Crystal  Case  Theory  Remark  Sc(film)–Mo(electrode) contacts per unit interface area [per nm²]  Shortest Sc(film)–Mo(electrode) distance [Å]  ⟨d⟩ of Sc(film)–Mo(electrode) contacts [Å]
a shorted capacitor of wurtzite Al0.67Sc0.33N (0001) between Mo(110) electrodes  8 cation planes thick, ordered alloy with zigzag chains of the rarer cation, bcc Mo strained to fit the film, single domain, with Ga in place of all the outermost cations at its top interface, polarized away from the top interface, at the interface that the polarization points toward  r2SCAN+rVV10  not checked against measurements; an interface reacted  18.1  2.77  3.49